Simulation summary

Compound & Symmetry & Theory & Result \\
\hline
delafossite CuTaN2 & R-3m & r²SCAN & theoretical density 9.15 g/cm^3; E_hull (compound itself excluded from the hull) 149 meV per atom; crystal binding energy relative to isolated atoms 6.06 eV/atom \\
LiMg3HgAuAl2O8 & No. 10 & r2SCAN+rVV10 & theoretical density 6.74 g/cm^3; E_hull (compound itself excluded from the hull) 14 meV per atom; crystal binding energy relative to isolated atoms 5.10 eV/atom \\
Mn2AsTe & P-6m2 & r²SCAN & theoretical density 6.22 g/cm^3; E_hull (compound itself excluded from the hull) 124 meV per atom; crystal binding energy relative to isolated atoms 3.30 eV/atom; electronic DOS g(E_F) 0.41 per eV per atom \\
LiCu4B10C10N10I5 & No. 1 & r2SCAN+rVV10 & theoretical density 3.75 g/cm^3; E_hull (compound itself excluded from the hull) 44 meV per atom; crystal binding energy relative to isolated atoms 6.10 eV/atom \\